First-principles data

Calculations on HP3-silicon disulfide (-4.5% (001) biaxial strain, out-of-plane dimension fixed) with HSE06@PBE yield a theoretical band gap of 3.45 eV.